{"formula": "Ni2BrCl3", "sg": "P1", "case": "P1 order with 36% unlike pairs", "xc": "r2SCAN+rVV10", "remark": "doubtful: the gap is so narrow that the bands may be inverted", "directionally averaged hole effective mass (harmonic mean) [m_0]": 3.276}
{"formula": "C14H12F12I2N2", "sg": "P-1, #2", "case": "external pressure of 2 GPa", "xc": "rVV10", "remark": "doubtful", "directionally averaged hole effective mass (harmonic mean) [m_0]": 3.593}
{"formula": "AuSbTe", "sg": "C2/c, #15", "xc": "HISS", "remark": "doubtful", "directionally averaged hole effective mass (harmonic mean) [m_0]": 0.260}
{"formula": "barium bismuth tantalum oxide Ba2BiTaO6", "sg": "R-3, #148", "case": "+3.6% shear deformation between [1-100] and [0001]", "xc": "GGA-PBEsol", "remark": "doubtful", "directionally averaged hole effective mass (harmonic mean) [m_0]": 0.416}
{"formula": "KNaLiAg3P2", "sg": "R3m, #160", "xc": "MS2", "directionally averaged hole effective mass (harmonic mean) [m_0]": 0.232}
{"formula": "barium strontium titanium oxide BaSrTi2O6", "sg": "P4/mmm, #123", "case": "same cell size and shape as BaSrZr2O6", "xc": "r²SCAN", "remark": "doubtful", "directionally averaged hole effective mass (harmonic mean) [m_0]": 1.327}
{"formula": "orthorhombic Bi2Se3", "sg": "Pnma, #62", "case": "uniaxial strain ε = -1.5% along [010]", "xc": "r²SCAN", "directionally averaged hole effective mass (harmonic mean) [m_0]": 0.813, "strain energy Es [meV/atom]": 1.333, "axial stress under uniaxial loading (tensile positive) [GPa]": -0.962, "observed": "unstrained Bi2Se3 (R-3m): hole mass 0.12 m_e"}
{"formula": "Li6PO5I", "sg": "F-43m", "case": "+2% biaxial strain in the (001) plane", "xc": "r²SCAN", "remark": "doubtful", "directionally averaged hole effective mass (harmonic mean) [m_0]": 3.328}